Simulation summary

With DFT-r2SCAN, we obtain for C3 N6 Sm2 in C2/m a bulk modulus of 104 GPa. Calculations on Cr1 Mo5 V4 in P4/mmm with DFT-r2SCAN yield a bulk modulus of 245 GPa. Calculations on Ca3GaAlSi2 in Imm2 with DFT-r2SCAN yield a bulk modulus of 54 GPa. Calculations on AgCuZrTe3 in C2/m with r2SCAN+rVV10 yield a bulk modulus of 43 GPa.